First-principles data

Within r2SCAN+rVV10, the etch step (*O)SiF3 + H(g) → *OH + SiF3(g) (H• breaking the last Si-O back bond, from the O side; once the site has reacted with 2 HF) on a-SiO2 surface with OH coverage of 4.1 nm⁻² (pre-reaction Si–F 1.56/1.57/1.57 Å, Si–O 1.60 Å at the reacting Si, 1.60 Å bond cleaved, 1.45 nm² in-plane cell) (remark: one patch of a glass that a learned potential made; one site of one small amorphous model; the surface is metastable, as it has a lower form) is found to have a change in zero-point energy upon adsorption, before reaction of 0.04 eV and a ΔZPE of reaction (isolated reactants to isolated products) of 0.21 eV. The ligand transfer O* + BF3 → O-BF2* + F*, which hands F to a top Mg atom (originally bonded to 5 O) on bare MgO(100) (1.41 nm² cell) was studied in r2SCAN+rVV10, where its ZPVE correction to the adsorption energy before reaction equals 0.04 eV and its zero-point contribution to the reaction energy, referenced to the separated reactants and taken to the product equals 0.02 eV.